Computed values

(101) surface of α-cristobalite SiO₂ with a single-silanol density of 4.9 nm⁻², C atom (in C10H23MoN3; bonded to 2 H and N) of the adsorbed product of the step O-Mo(NtBu)2(NMe2)* + O → O-Mo(NtBu)2(NMeCH2)* + OH (earlier: Mo(NtBu)2(NMe2)2 binds at O-H and loses NMe2 as HNMe2), surface concentration Γ = 0.61 nm⁻² | PBEsol ΔSCF on r2SCAN+rVV10 geometries (remark: its lab check passed, but had no case like this; the product may have lower forms; less sure, as electrons probably drifted into a level that the hole pulls down) | C 1s BE (vs. E_vac of the adsorbate-free surface, one-point calibration to experiment) 290.65 eV